First-principles data

Within transition-state theory on ωB97M-V//r2SCAN+rVV10, the reaction Ru(tmm)(CO)3 → Ru(tmm)(CO)2* + CO (Ru(tmm)(CO)3 = tricarbonyl(trimethylenemethane)ruthenium) at a full inhibitor layer of aniline (bound by aniline + OH* → C6H6N* + H2O; 4.2 per nm²), less one molecule per cell, on amorphous HfO₂ surface bearing 6.7 OH groups per nm² (1.19 nm² supercell, gas pressure 10 Pa) (remark: not checked against measurements; from a constrained structure, not a true saddle; one patch of a glass that a learned potential made; with estimated vibrations) is found to have a log10 of the net rate per site in s⁻¹, ignoring competing reactions (150 °C) of -18.6, a log10 of the net rate per site in s⁻¹, ignoring competing reactions (250 °C) of -15.1 and a log10 of the net rate per site in s⁻¹, ignoring competing reactions (350 °C) of -12.7. A surface Mo atom (bonded to 2 O, H and 10 Mo; 1.1 Å below the adsorbate-free surface's top heavy atom) beside reacted HBr (split into Br (on Mo) and H (on Mo)) on O-covered Mo(110) (0.50 ML, threefold sites, 2×1) (adsorbate coverage of 0.89 per nm²) was studied in r2SCAN+rVV10 (remark: other products may be lower), where its shortest bond length Mo-O equals 2.03 Å, its longest bond length Mo-O equals 2.06 Å, its bond length Mo-H equals 2.03 Å, its shortest bond length Mo-Mo equals 2.66 Å and its longest bond length Mo-Mo equals 3.17 Å. Within ωB97M-V/SMD//B3LYP-D4 with no outer waters, the aqueous ligand exchange reaction [SiO₂(OH)₂]²⁻ + C₄H₆O₆ → [Si(C₄H₃O₆)(OH)₃]²⁻ + H₂O (ligand, in any protonation state: L-tartrate) (remark: not checked against measurements, and ωB97M-V/SMD's mean absolute error on binding constants is 8.1 log units) is found to have a log10 of the equilibrium constant at 25 °C of 30.2 and a standard Gibbs energy of reaction at 25 °C of -172.3 kJ/mol. the gas-phase reaction [InH3]2 → 2 InH3 was studied in r2SCAN-D4//PBE0-D3(BJ) (remark: not checked against measurements), where its dissociation enthalpy at 298 K equals 104.8 kJ/mol. Within PBEsol ΔSCF on r2SCAN+rVV10 geometries, a surface O atom (bonded to 2 Si; 2.3 Å below the surface's top heavy atom; one of 8 alike) of α-cristobalite SiO2(101) with 4.9 Cl per nm² (remark: its lab check passed, but had no case like this) is found to have a core-level O 1s binding energy (from the vacuum level, calibrated to one measured line) of 538.44 eV and a core-level O 1s binding-energy shift (relative to the substrate's own line) of 0.03 eV. The point defect V_Al in theta-alumina (charge +2, spin 3/2, on the Al site with 4 O at a mean 1.77 Å, about C1 symmetry, nucleus: O with 2 Al at 1.90 Å, with the most spin) was studied in r2SCAN on HSE06 geometries (remark: a lower, rearranged state exists; the state is in doubt; the ground state is unsure), where its quadrupole coupling eQVzz/h of ¹⁷O equals -15.1 MHz and its net spin on the atom (in its Voronoi cell) equals 0.883 electrons. the aqueous cleavage of the Si-N bond of Si(NH2)3-NHSiH3 (a cluster model of silicon nitride) by water (helped by H2PO4⁻) (3 further explicit waters, etchant at 1 mol/L, associative path) was studied in PBE0-D3(BJ)/SMD//B3LYP-D4 (remark: this method missed its lab check; another path, with a much lower barrier, may be taken instead; ωB97M-V's Si-N barriers are far below those from measured etch rates), where its Gibbs energy barrier at 25 °C (largest rise from the reactants or any minimum reached first) equals 36.4 kJ/mol and its log10 of the Eyring rate per bond in s⁻¹ (25 °C, 1 mol/L of etchant) equals 6.4. Within r2SCAN+rVV10, ZrO₂ with the monoclinic P21/c structure and 6.25% cationic substitution by Ti (fully relaxed, single Zr₃₀Ti₂O₆₄ SQS) is found to have a mean static permittivity (at fixed strain) of 21.1, a lowest principal static permittivity (at fixed strain) of 16.7, a middle principal static permittivity (at fixed strain) of 22.2 and a highest principal static permittivity (at fixed strain) of 24.3. Within r²SCAN, an O atom (bonded to 2 In and 1 Ga at 1.83 to 2.24 Å) in InGaZnO₄ quenched into the amorphous state at 3 K ps⁻¹ (pristine, quenched model 1) (remark: such values missed their lab check; a learned potential made the glass) is found to have a quadrupole coupling C_Q of ¹⁷O of 4.98 MHz and a field-gradient asymmetry η of 0.09. the gas-phase dissociative electron attachment e⁻ + CuCp(PMe3) → Cu(PMe3)⁻ (as loosely held pieces) + Cp was studied in r2SCAN-D4//ωB97X-D3(BJ) (remark: not checked against measurements), where its thermochemical threshold energy at 0 K equals 3.30 eV. The band of the torsion of SiH bonded to Si (mixed with the bend of H bonded to two Si; one mode per cell) at the reacting site after the step SiH2Cl* → SiH* + HCl(g) (at two bonded surface atoms (Si-SiH2Cl and Si-H)) on otherwise H-covered Si(110) (1.3 nm² cell) was studied in r2SCAN+rVV10 (remark: the product may have lower forms), where its harmonic wavenumber equals 519 cm-1 and its harmonic wavenumber with D in place of H equals 379 cm-1. Within r2SCAN+rVV10, wurtzite Al0.67Sc0.33N with Mg on 8.33% of the cation sites and O on 8.33% of the anion sites (stress-free, one quasi-random Al28Sc16Mg4N44O4 cell, single domain) (remark: not checked against measurements) is found to have a piezoelectric constant e33 of 2.92 C/m², a piezoelectric constant e31 of -0.83 C/m², a piezoelectric constant e15 of -0.23 C/m² and a piezoelectric constant e31,f of a clamped film of -2.98 C/m². Within r2SCAN+rVV10, Mo single atom on defective free-standing 1H-WS₂ monolayer with a four-atom vacancy (1 W + 3 neighbouring S) cut from the upper side (at the highest point of the minimum-energy path through the sheet) (remark: the spin state depends on the k-mesh; the top is a crossing of two electronic states) is found to have a Hirshfeld moment of Mo of 0.20 μB and a net spin moment of 2 μB. One He atom in amorphous Al₃O₃N network (at rest in the lowest-energy site of one cell, centered 2.26 Å from the nearest atom of the pristine glass, shortest contact He–O 2.35 Å) was studied in r2SCAN+rVV10 (remark: a learned potential made the glass), where its harmonic wavenumber of the guest with the glass held still (highest mode) equals 480 cm-1, its harmonic wavenumber of the guest with the glass held still (2nd highest mode) equals 330 cm-1 and its harmonic wavenumber of the guest with the glass held still (3rd highest mode) equals 160 cm-1. Within optB88-vdW//rev-vdW-DF2, the reaction Al(acac)(CH3)2* → Al(acac)(CH3)* + CH3* on Al/Ir-terminated IrAl(110) (acac: acetylacetonate) (remark: this method puts whole depositions too far uphill; a bond is so stretched that an adsorbate may be little more than its pieces) is found to have a reaction energy (each species adsorbed separately) of -0.62 eV. Within HSE, a threefold-coordinated Si atom with one dangling bond and three C neighbours, near the interface between SiO₂ and 4H-SiC(112̄0) (d = 0.8 Å into 4H-SiC from interface 2) (remark: one site in one model; this method failed its lab check) is found to have a transition level above valence band of amorphous SiO2 (0/-1) of 5.05 eV and a transition level below conduction band of amorphous SiO2 (0/-1) of 2.42 eV. The point defect Agᵢ in A-type lanthanum oxide (at the lowest point of the migration energy curve) was studied in r²SCAN (remark: not checked against measurements), where its lowest principal value of the elastic dipole (positive if it expands the crystal) (charge +1, Fermi level at the valence band top) equals 8.1 eV, its middle principal value of the elastic dipole (positive if it expands the crystal) (charge +1, Fermi level at the valence band top) equals 8.1 eV and its highest principal value of the elastic dipole (positive if it expands the crystal) (charge +1, Fermi level at the valence band top) equals 9.3 eV. An O atom (bonded to 2 In and 2 Zn at 2.02 to 2.19 Å) in amorphous mixed oxide of indium, gallium and zinc in the atomic proportions 5:1:6 (pristine, quenched model 1) was studied in r2SCAN with semicore states (remark: such values missed their lab check; a learned potential made the glass), where its quadrupole coupling C_Q of ¹⁷O equals 2.37 MHz. Interstitial P in BN (F-43m) (charge +3, no free-carrier scattering) was studied in HSE06 (partly with r2SCAN force constants) + T-matrix and Boltzmann transport (remark: the same calculation in r2SCAN missed its lab check on dopants that give free carriers; the defect's scattering is probably a little low; from a small supercell, whose images affect the defect strongly), where its threshold defect concentration (lowering the lattice thermal conductivity at 300 K by 10%) equals 2.9e+18 cm⁻³ and its threshold defect concentration (lowering the lattice thermal conductivity at 300 K by 50%) equals 4.3e+19 cm⁻³. Within transition-state theory on r2SCAN+rVV10, the reaction Ru(dmpd)2 → C14H21Ru* + H* (by C-H scission; Ru(dmpd)2 = bis(2,4-dimethylpentadienyl)ruthenium) at a full inhibitor layer of acetylacetone (enol) (bound by Hacac → C5H7O2* + ½ H2; 2.5 per nm²) on pristine Ru(0001) (1.57 nm² supercell, gas pressure 10 Pa) (remark: not checked against measurements; an unconfirmed saddle; the inhibitors move aside, over an unknown barrier; with estimated vibrations) is found to have a Arrhenius activation energy of the reaction from the adsorbed state (250 °C) of 1.07 eV, a log10 of the prefactor of the reaction from the adsorbed state in s⁻¹ (250 °C) of 12.3, a log10 of the rate constant of the reaction from the adsorbed state in s⁻¹ (250 °C) of 2.1, a log10 of the reverse rate constant in s⁻¹ (250 °C) of 8.7 and a log10 of the reaction probability per collision (250 °C) of -9.8. the conversion of surface-bound AlH(N(CH₃)₂) to surface-bound Al(N(CH₃)₂) plus one H adatom on the aluminum/cobalt-terminated (110) face of CoAl was studied in RPBE//rev-vdW-DF2 (remark: this method puts whole depositions too far uphill), where its reaction energy (each species adsorbed separately) equals -0.12 eV. The initial uptake of tricarbonyl(trimethylenemethane)ruthenium after the inhibitor acetylacetone (enol) (100 Pa; a layer with a one-molecule gap in each cell wherever it stays) on bare C54-TiSi₂(001) substrate against an amorphous SiO₂ substrate with 4.1 × 10¹⁴ OH/cm² (at 10 Pa precursor) was studied in transition-state theory on rev-vdW-DF2//r2SCAN+rVV10 (no better than guessing on published processes) (remark: this method missed its lab check on sticking probabilities; first steps on ideal surfaces, not a film's selectivity; one patch of a glass that a learned potential made; the limits are for a further step that takes 1 s or no time; the reference surface relaxed to a lower form; the slab has a lower form; this approach missed its lab check on selectivity; uptake on TiSi2(001) is rough), where its lower limit of log10 of the uptake rate on TiSi2(001) over that on SiO2 (250 °C) equals 7.6, its lower limit of log10 of the uptake rate on TiSi2(001) over that on SiO2 (350 °C) equals 4.5, its upper limit of log10 of the uptake rate on TiSi2(001) over that on SiO2 (250 °C) equals 10.0 and its upper limit of log10 of the uptake rate on TiSi2(001) over that on SiO2 (350 °C) equals 11.6. Within rev-vdW-DF2, MoO(HCl)(NH₂)Cl₃ adsorbed on the Mo/N-terminated (001) surface of β-Mo₂N (remark: this method missed its lab check; some starts fell apart, so it may be short-lived) is found to have a formation energy (against Mo(s), HCl(g), NH3(g), H2O(g) and H2(g)) of -5.00 eV. Ti on C's site in 3C-SiC (F-43m) (charge +2, Ti relaxed off the site, like an interstitial beside a vacancy, no free-carrier scattering, 1e20 defects/cm³) was studied in HSE06 (partly with r2SCAN force constants) + T-matrix and Boltzmann transport (remark: the same calculation in r2SCAN missed its lab check on dopants that give free carriers; from a small supercell, whose images affect the defect strongly), where its mean phonon-defect scattering rate from the mass change alone (2 THz) equals 0.12 ns⁻¹, its mean phonon-defect scattering rate from the mass change alone (3 THz) equals 0.69 ns⁻¹, its mean phonon-defect scattering rate from the mass change alone (4 THz) equals 2.8 ns⁻¹, its mean phonon-defect scattering rate from the mass change alone (6 THz) equals 31 ns⁻¹, its mean phonon-defect scattering rate from the mass change alone (8 THz) equals 99 ns⁻¹ and its mean phonon-defect scattering rate from the mass change alone (12 THz) equals 37 ns⁻¹.